With binary-encounter-Bethe (BEB) theory on G0W0 levels//ωB97X-D3(BJ), we obtain for gaseous ZnMe(CH2Ph) (name: (benzyl)(methyl)zinc) (remark: not checked against measurements) an E(σ_max) for electron-impact ionization of 74 eV. Calculations on an In atom (bonded to 6 O; 3.66 Å from the defect) at interstitial H (charge -1; as a hydroxyl; nearest metals Ga at 2.5 Å, In at 2.7 Å, In at 2.8 Å, In at 3.0 Å and Ga at 3.0 Å) in amorphous 2:3:1 indium-gallium-zinc oxide with r²SCAN (remark: such values missed their lab check, which had only other elements; a learned potential made the glass; it may ionize in a larger cell; metals trap two of the electrons, and in HSE06 such forms are almost never as stable as charge +1) yield a ¹¹⁵In NMR quadrupolar coupling parameter C_Q of -158 MHz and an electric field gradient asymmetry parameter of 0.02. Calculations on an ordered monolayer of the carboxylic acid C12H22O2 (R-COOH → RCOO* + H*, R = undec-10-enyl, H* on a surface anion) on clean wz-ZnO(10-10) surface (grafting density 3.98 molecules/nm², 2 per simulation cell) with BEEF-vdW on rev-vdW-DF2 geometries (remark: not checked against measurements) yield an average reaction energy per adsorbate (uncoated surface and gas as reference, negative = favourable) of -2.49 eV. Calculations on the reaction Ir(CH2CHCH2)3* → Ir(CH2CHCH2)2(CH2CCH2)* + H* on Ir(211) precovered with 7.7 O per nm² (1.82 nm² cell) with RPBE//rev-vdW-DF2 yield an intrinsic activation energy of the surface step, from the adsorbed reactant of 3.51 eV and a TS energy vs. gas-phase reactant of 3.42 eV. Calculations on ZrN in Fm-3m (under uniaxial compression along [100], all other stress components relaxed) with r²SCAN (remark: past the first instability in r2SCAN) yield a relative volume change at 14% compressive strain of -8.4 %, a relative volume change at 16% compressive strain of -9.3 %, a relative volume change at 18% compressive strain of -9.9 %, a relative volume change at 20% compressive strain of -10.5 %, a relative volume change at 22% compressive strain of -10.4 % and a relative volume change at 23% compressive strain of -8.6 %. With rev-vdW-DF2, we obtain for the band of the Si-N stretch of NH bonded to Mo and Si (mixed with the Mo-N stretch of NH bonded to Mo and Si; the higher in wavenumber of 2 such; one mode per cell) at the reacting site after the step N-H* + MoO2Cl2 → N-MoO2Cl* + HCl on (NH2 + H)/Si(100)-(2×1) with one pair on every dimer and all pairs oriented alike along the row (1.2 nm² surface cell) (remark: the product may have lower forms) an ω_harm of 824 cm^-1. Calculations on the reaction N(surface) + 3 HF(g) → 3 F(surface) + NH3(g) on GaN(10-10), with one F on each top Ga and one H on each top N, after replacing 6.1 N per nm² by 3 F each (0.99 nm² cell) with RPBE//r²SCAN+rVV10 (remark: not checked against measurements) yield an integral reaction energy at this coverage, averaged from zero coverage of -1.04 eV and a coverage-averaged reaction energy, 4.1 nm⁻² → this coverage of -1.65 eV. With r²SCAN+rVV10, we obtain for the band of the bend of CH bonded to two C and two Mo (the 7th highest in wavenumber of 7 such; 3 modes per cell) at the reacting site before the step C5H5* → C5H4* + H* (earlier: Cp is adsorbed alone) on clean Mo(110) surface (1.1 nm² surface cell) (remark: not checked against measurements) an IR intensity per cell with the field normal to the surface of 4.9 km/mol. Calculations on the reaction AlH2Cl* → AlH2* + Cl* on Al/Cu-terminated θ-CuAl2(101) with harmonic transition-state theory on r²SCAN+rVV10//rev-vdW-DF2 (remark: the same calculation in rev-vdW-DF2 missed its lab check on barriers) yield a log10 k_fwd (s⁻¹) at 200 °C of 11.4, a log10 k_fwd (s⁻¹) at 300 °C of 11.6, a log10 k_fwd (s⁻¹) at 400 °C of 11.8, a 300 °C reverse rate constant per site at unit coverages, log10(k/s⁻¹) of 11.1 and a log10 of the reactive sticking probability at 300 °C of 0.0. With ωB97X-D3(BJ), we obtain for the product complex of the gas-phase ligand exchange Ti(CH3)Cl3 + Al(N(CH3)2)3 → Ti(N(CH3)2)(CH3)Cl2 + Al(N(CH3)2)2Cl (S = 0) a r(Al–Cl) for the bond made in the reaction of 2.14 Å and an Al–Cl Mayer BO (bond made in the reaction) of 1.12. With PW6B95-D3(BJ)//ωB97X-D3(BJ), we obtain for the ligand redistribution WBr5(g) + SiH2Cl2(g) → WHBr4(g) + SiHBrCl2(g) (remark: not checked against measurements; strong spin-orbit coupling is left out) an activation enthalpy ΔH‡ at 298 K for the doublet pathway from isolated reactants of 41.6 kJ mol⁻¹. Calculations on one N2 molecule in amorphous Y2Si2O7 (at one cell's bottleneck, in a ring of 3 Y, 2 Si and 5 O atoms, centred 1.74 Å from the nearest atom of the undisturbed glass, closest contact N to O 2.27 Å) with r²SCAN+rVV10 (remark: a learned potential made the glass; bonds of the glass change; a lower path may be missing) yield a hopping distance for the barrier crossing of 4.6 Å, a max. net displacement of a matrix atom in the diffusion jump of 0.7 Å, a barrier height of that single hop above the higher of its two minima, at coarser numerical settings of 1.85 eV and an Em of that single hop from its lower-energy site (coarser settings) of 2.04 eV.